Simulation summary

Calculations on tris(methylcyclopentadienyl)yttrium adsorbed on a full inhibitor layer of (dimethylamino)trimethylsilane (bound by SiMe3(NMe2) + H* → SiC3H9* + C2H7N; 2.5 per nm²) on OH-terminated amorphous HfO2 (6.7 OH nm⁻²) (simulation cell cross-section 1.19 nm²) with transition-state theory on optB88-vdW//r²SCAN+rVV10 (remark: not checked against measurements; one patch of a glass that a learned potential made; with estimated vibrations) yield an Arrhenius activation energy for molecular desorption (250 °C) of 1.10 eV, a log10 of the molecular desorption rate constant in s⁻¹ at 150 °C of 5.1, a log10 of the molecular desorption rate constant in s⁻¹ at 250 °C of 7.6 and a log10 of the molecular desorption rate constant in s⁻¹ at 350 °C of 9.3.